Computed values

HSEsol predicts that SSe₂TeW₂ (space group #156) ((0001) biaxial strain, ε∥ = +1.6%, ε⊥ = 0) has a calculated bandgap energy of 0.78 eV.